{"compound": "Sc8AsP5Te2", "space_group": "Immm", "method": "SevenNet-l3i5 (machine-learned potential)", "volume [Å³/atom]": 21}